Simulation summary

[r2SCAN] Ca2Ni4GeP3 (space group P-4m2): shear modulus = 58.4 GPa, modulus of elasticity = 151 GPa, Poisson's ratio = 0.30, crystal density = 5.45 g cm⁻³, bulk modulus = 123 GPa, universal anisotropy index A^U = 0.22